Compound & Case & Theory & Remark & Result \\
\hline
the reaction Al(N(CH3)2)2* → Al(N(CH3)2)* + N(CH3)2* on Al-terminated D023-ZrAl3(110) & - & r2SCAN+rVV10//rev-vdW-DF2 & this method puts whole depositions too far uphill & Δ$_r$E for separately adsorbed species -0.01 eV \\
single W adatom on the Al(111) surface alloy with 25 at.% In in the outermost layer & - & r2SCAN+rVV10 & functionals disagree on its spin; the added element's arrangement is assumed & nearest-neighbor Al distance at the saddle point of the minimum-barrier hop 2.38 Å; h$_{TS}$ of the easiest hop (zero at the clean surface's outermost atom) 0.48 Å; adatom local spin magnetic moment, magnitude, by Hirshfeld analysis at the saddle of the minimum-barrier hop 1.48 μB \\
single Sn adatom on clean α-Al$_2$O$_3$(0001) & - & r2SCAN+rVV10 & this method missed its lab check on metal adatoms & adatom binding energy relative to the free atom (negative = bound) -1.919 eV \\
amorphous oxide of Ga and Zn in the atomic ratio 2:1 & O atom (bonded to 3 Ga; 2.83 Å from the defect) at interstitial H (charge +1; as a hydroxyl; nearest metals Ga at 2.4 Å, Zn at 2.4 Å, Ga at 2.6 Å, Ga at 3.1 Å and Ga at 3.3 Å) & r2SCAN meta-GGA & not checked against measurements; a learned potential made the glass; without the cell's charged background, about 0.2 eV higher per unit of positive charge; with the core hole its sign may differ & O 1s BE shift (initial state only) vs. mean O BE of the defect-free film 0.63 eV; change in the atom's initial-state O 1s binding energy on introducing the defect 0.00 eV \\